Simulation summary

| formula | symmetry | theory | result |
|---|---|---|---|
| ordered Mg<sub>0.2</sub>Cd<sub>0.8</sub>S | I-4, No. 82 | r²SCAN+rVV10 and r²SCAN | largest longitudinal e 0.39 C/m²; largest longitudinal d 7.7 pC/N; largest shear d 13.4 pC/N; size of hydrostatic d 0.0 pC/N; largest longitudinal g 99.5 mV m/N; largest thickness coupling k2 2.2 % |
| KNbSi<sub>2</sub>O<sub>7</sub> | P4bm, No. 100 | DFT-r2SCAN | largest longitudinal e 1.30 C/m²; largest longitudinal d 13.0 pC/N; largest shear d 11.2 pC/N; size of hydrostatic d 9.6 pC/N; largest longitudinal g 166 mV m/N; largest thickness coupling k2 19.4 % |
| BaZn(BO<sub>3</sub>)F | P-6, No. 174 | DFT-r2SCAN | largest longitudinal e 0.25 C/m²; largest longitudinal d 3.2 pC/N; largest shear d 6.4 pC/N; size of hydrostatic d 0.0 pC/N; largest longitudinal g 40.3 mV m/N; largest thickness coupling k2 0.5 % |
| beta-selenium(IV) oxide | - | r²SCAN+rVV10 and r²SCAN | largest longitudinal e 1.08 C/m²; largest longitudinal d 37.0 pC/N; largest shear d 55.6 pC/N; size of hydrostatic d 26.0 pC/N; largest longitudinal g 445 mV m/N; largest thickness coupling k2 30.3 % |
| TaMnCoGa | F-43m, No. 216 | DFT-r2SCAN | largest longitudinal e 0.60 C/m²; largest longitudinal d 2.1 pC/N; largest shear d 3.6 pC/N; size of hydrostatic d 0.0 pC/N; largest longitudinal g 4.0 mV m/N; largest thickness coupling k2 0.2 % |
| NiAlCrO4 | P4122 | r²SCAN+U and HSE06 | largest longitudinal e 0.00 C/m²; largest longitudinal d 0.0 pC/N; largest shear d 0.2 pC/N; size of hydrostatic d 0.0 pC/N; largest longitudinal g 0.0 mV m/N; largest thickness coupling k2 0.0 % |
| GeTe2 | I-42d | r²SCAN+rVV10 and r²SCAN | largest longitudinal e 0.03 C/m²; largest longitudinal d 0.6 pC/N; largest shear d 11.2 pC/N; size of hydrostatic d 0.0 pC/N; largest longitudinal g 4.3 mV m/N; largest thickness coupling k2 0.1 % |
| LaYS<sub>2</sub>F<sub>2</sub> | P4mm, No. 99 | DFT-r2SCAN | largest longitudinal e 0.20 C/m²; largest longitudinal d 1.4 pC/N; largest shear d 2.9 pC/N; size of hydrostatic d 1.4 pC/N; largest longitudinal g 8.8 mV m/N; largest thickness coupling k2 0.1 % |
| (H<sub>3</sub>O)Al(H<sub>5</sub>O<sub>2</sub>)F<sub>5</sub>·2H<sub>2</sub>O | Pc, No. 7 | r²SCAN+rVV10 and r²SCAN | largest longitudinal e 0.35 C/m²; size of hydrostatic d 5.5 pC/N; largest longitudinal g 141 mV m/N; largest thickness coupling k2 2.4 %; largest shear thickness coupling k2 1.9 %; largest clamped film e31f 0.19 C/m² |
| Sb<sub>6</sub>O<sub>7</sub>(SO<sub>4</sub>)<sub>2</sub> | Ccc2, No. 37 | DFT-r2SCAN | largest longitudinal e 1.54 C/m²; largest longitudinal d 20.6 pC/N; largest shear d 28.6 pC/N; size of hydrostatic d 24.2 pC/N; largest longitudinal g 85.7 mV m/N; largest thickness coupling k2 14.3 % |
| SrLaFeO4 | I4mm | r²SCAN+U and HSE06 | largest longitudinal e 1.46 C/m²; largest longitudinal d 10.7 pC/N; largest shear d 14.2 pC/N; size of hydrostatic d 0.7 pC/N; largest longitudinal g 43.8 mV m/N; largest thickness coupling k2 3.6 % |
| Cu<sub>2</sub>GaAlSe<sub>4</sub> | I-4, No. 82 | DFT-r2SCAN | largest longitudinal e 0.04 C/m²; largest longitudinal d 0.5 pC/N; largest shear d 1.0 pC/N; size of hydrostatic d 0.0 pC/N; largest longitudinal g 5.7 mV m/N; largest thickness coupling k2 0.0 % |
| barium platinate | P6<sub>3</sub>mc, No. 186 | DFT-r2SCAN | largest longitudinal e 1.36 C/m²; largest longitudinal d 15.2 pC/N; largest shear d 31.6 pC/N; size of hydrostatic d 15.3 pC/N; largest longitudinal g 119 mV m/N; largest thickness coupling k2 6.7 % |
| MgNbRuIn | F-43m, No. 216 | DFT-r2SCAN | largest longitudinal e 3.73 C/m²; largest longitudinal d 25.3 pC/N; largest shear d 43.9 pC/N; size of hydrostatic d 0.0 pC/N; largest longitudinal g 41.2 mV m/N; largest thickness coupling k2 10.5 % |
| Cs2Se3 | Cmc21 | r²SCAN+rVV10 and r²SCAN | largest longitudinal e 0.13 C/m²; largest longitudinal d 6.7 pC/N; largest shear d 18.1 pC/N; size of hydrostatic d 6.8 pC/N; largest longitudinal g 85.8 mV m/N; largest thickness coupling k2 0.9 % |
| Zn<sub>4</sub>P<sub>6</sub>N<sub>12</sub>Se | I-43m, No. 217 | DFT-r2SCAN | largest longitudinal e 0.14 C/m²; largest longitudinal d 0.7 pC/N; largest shear d 1.2 pC/N; size of hydrostatic d 0.0 pC/N; largest longitudinal g 9.7 mV m/N; largest thickness coupling k2 0.1 % |